Computed values

[transition-state theory on optB88-vdW//r2SCAN+rVV10] non-crystalline SiO2 with 4.1 surface OH groups per square nanometer, reaction O-H* + Hf(NEtMe)4 → O-Hf(NEtMe)3* + HNEtMe (Hf(NEtMe)4 = tetrakis(ethylmethylamido)hafnium) at a full inhibitor layer of bis(dimethylamino)dimethylsilane (bound by SiMe2(NMe2)2 + H* → SiC4H12N* + C2H7N; 2.1 per nm²), 1.45 nm² cell, gas at 10 Pa (remark: not checked against measurements; from a constrained structure, not a true saddle; one patch of a glass that a learned potential made; the slab has a lower form; with estimated vibrations): activation energy for reaction out of the adsorbed state from the Arrhenius equation at 250 °C = 0.74 eV, log10 of the rate constant from the adsorbed state in s⁻¹ at 250 °C = 1.6, log10 of the back-reaction rate constant in s⁻¹ at 250 °C = 3.5, log10 of the reactive sticking coefficient at 250 °C = -9.1